HISS predicts that a C vacancy near the SiO2/4H-SiC interface on the polar faces (model 3) (4H-SiC(000-1) C face against SiO2, interface 2, 3.2 Å into the 4H-SiC, 4 Si nearest neighbours) (remark: one site in one model; shallow levels aren't counted; includes a wider rearrangement of the stack; the carrier is trapped on other atoms nearby; involves a charge that breaks a bond of the interface's own) has a stable charge with the Fermi level at the VBM of 4H-SiC of 2 e and a stable charge with the Fermi level at the CBM of 4H-SiC of -2 e.